DFT results

A Pd-on-Ti substitution in tetragonal TiSrO3 (I4/mcm, #140) (charge -2, spin 1, about Ci symmetry, nucleus: Ti with 6 O at 1.80 to 2.02 Å, 3.9 Å from the atom with the most spin, mean of 4 alike) was studied in r2SCAN on HSE06 geometries (remark: not checked against measurements; some of the distortion may be the host's own), where its ⁴⁷Ti quadrupolar coupling constant equals -27.5 MHz.

Within rev-vdW-DF2, a bilayer of H-WSeTe (Se-W-Te from the bottom) in AbA AcA stacking (stacking written from the bottom layer up, anion sites capitalized) (remark: not checked against measurements; sensitive to the choice of valence shells) is found to have a total energy relative to the AbA BaB configuration of 87.23 meV per unit cell and a vertical distance between the nearest atomic planes of adjacent layers of 3.917 angstrom.

A C-on-O substitution complexed with a Sc-on-Hf substitution in ZrHfO4 (Pc, #7) (polar orthorhombic phase, Hf and Zr in alternate (001) planes, charge +2, spin 1/2, on the O site with 1 Hf and 2 Zr at a mean 2.11 Å, about C1 symmetry, nucleus: O with 2 Zr at 2.12 to 2.26 Å, 1 Sc at 2.15 Å and 1 Hf at 2.20 Å, 2.68 Å from the atom with the most spin) was studied in DD-PBE0 on HSE06 geometries, where its a_iso(¹⁷O) equals -9.42 MHz, its anisotropic part b of the ¹⁷O hyperfine interaction (A∥ = a_iso + 2b) equals -2.39 MHz, its ¹⁷O NQCC equals -1.36 MHz and its spin density integrated over the atom's Voronoi cell equals 0.017 electrons.

An O atom (neighbours Ga at 1.81 Å (which has 4 O), Ga at 1.91 Å (3 O), Zn at 1.94 Å (4 O); 3.16 Å from the defect) at an O vacancy (charge 0; the missing O was bonded to 3 Ga; nearest metals Ga at 1.6 Å, Ga at 1.6 Å, Ga at 2.9 Å, Zn at 3.7 Å and Ga at 3.7 Å) in non-crystalline Ga-Zn oxide of metal composition Ga:Zn = 5:1 was studied in r2SCAN with half a core hole (remark: such values missed their lab check; a learned potential made the glass), where its O K-edge NEXAFS onset shift referenced to the same atom without the defect equals -0.58 eV and its O K-edge XANES centroid shift (same atom, with defect minus without) equals -0.14 eV.